{"formula": "ordered LaNi4Al0.5Ga0.5", "sg": "P-6m2", "xc": "GGA-PBEsol", "near-Fermi-level density of states (DOS, window half-width ≈ 0.4 eV) [states/eV per atom]": 0.679}
{"formula": "Sn11VO24", "sg": "Pmm2", "xc": "r²SCAN", "remark": "doubtful", "near-Fermi-level density of states (DOS, window half-width ≈ 0.4 eV) [states/eV per atom]": 0.065, "spin polarisation near the Fermi level [%]": 56.67}
{"formula": "HfTaAl3C4 (hafnium tantalum aluminum carbide)", "sg": "P-6m2", "case": "+0.8% uniaxial strain along [1-100]", "xc": "GGA-PBEsol", "near-Fermi-level density of states (DOS, window half-width ≈ 0.4 eV) [states/eV per atom]": 0.134, "energy difference ΔE with respect to the unstrained lattice [meV atom⁻¹]": 0.741, "axial stress under uniaxial loading (tensile positive) [GPa]": 2.770}
{"formula": "La7Co3", "sg": "P63mc", "case": "on the lattice of La7Pd3", "xc": "r²SCAN", "near-Fermi-level density of states (DOS, window half-width ≈ 0.4 eV) [states/eV per atom]": 1.177}
{"formula": "SbBN2", "sg": "P3m1", "xc": "SCAN", "near-Fermi-level density of states (DOS, window half-width ≈ 0.4 eV) [states/eV per atom]": 0.183}
{"formula": "Fe-Co-Pt-Ni compound Fe3CoPt3Ni5", "sg": "Pmmm", "case": "+1.5% shear strain between [001] and [100]", "xc": "GGA-PBE", "near-Fermi-level density of states (DOS, window half-width ≈ 0.4 eV) [states/eV per atom]": 0.827, "spin polarisation near the Fermi level [%]": -52.08, "max. atomic spin moment m_s [μB]": 3.051}
{"formula": "Cu2NiSe3", "sg": "P-6m2", "case": "at 1.5 GPa", "xc": "GGA-PBE", "near-Fermi-level density of states (DOS, window half-width ≈ 0.4 eV) [states/eV per atom]": 0.653, "spin polarisation near the Fermi level [%]": -13.98, "max. atomic spin moment m_s [μB]": 0.392}
{"formula": "CrMoN2 (chromium molybdenum nitride)", "sg": "P-3m1", "case": "P-3m1 order with 12% unlike pairs", "xc": "GGA-PBEsol", "near-Fermi-level density of states (DOS, window half-width ≈ 0.4 eV) [states/eV per atom]": 0.592}
{"formula": "germanium monosulfide (GeS)", "sg": "P6_3/mmc", "xc": "RPBE", "near-Fermi-level density of states (DOS, window half-width ≈ 0.4 eV) [states/eV per atom]": 0.107}
{"formula": "Co5Ni3SiGe3", "sg": "P3m1", "xc": "r²SCAN", "near-Fermi-level density of states (DOS, window half-width ≈ 0.4 eV) [states/eV per atom]": 0.652, "spin polarisation near the Fermi level [%]": -28.77, "max. atomic spin moment m_s [μB]": 1.203}
{"formula": "TiPd6Ge3Si3", "sg": "P-6m2", "xc": "r²SCAN", "near-Fermi-level density of states (DOS, window half-width ≈ 0.4 eV) [states/eV per atom]": 0.440, "spin polarisation near the Fermi level [%]": 11.09, "max. atomic spin moment m_s [μB]": 0.827}
{"formula": "WMo2N3", "sg": "P-6m2", "case": "-2% uniaxial strain along [0001]", "xc": "LDA", "near-Fermi-level density of states (DOS, window half-width ≈ 0.4 eV) [states/eV per atom]": 0.436}